{"formula": "tetragonal ordered Mg0.5Zn0.5F2", "sg": "I41md, no. 109", "xc": "PBE+D3(BJ)", "remark": "doubtful: it includes the strain energy of another functional's geometry", "formation energy referenced to the P42/mnm phases of MgF2 and ZnF2 [meV/atom]": 5.822}